## yttrium manganese oxide YMnO₃ (space group P6₃cm)
vdW-DF3-opt2 results
E_form: -2.88 eV/atom

## intermetallic Pd₂TiIn (space group Fm-3m)
LDA results
E_form: -0.62 eV/atom

## K2ReH9 (space group P-62m)
r²SCAN+rVV10, corrected for spin-orbit coupling results
E_form: -0.32 eV/atom

## zinc scandium sulfide ZnSc₂S₄ (space group Fd-3m)
PBE0 results
E_form: -1.82 eV/atom